Simulation summary

| formula | symmetry | case | functional | result |
|---|---|---|---|---|
| CuVTe₂ | P2₁/m | spiral order, spins rotating in 90° steps | PBEsol | mean nearest-neighbor separation 2.592 Å |
| CuScO₃ | R3̄c | cell parameters taken from GdCuO₃ | PBEsol | mean nearest-neighbor separation 2.008 Å; mean distance between the scandium site and the 3 closest atoms 2.069 Å |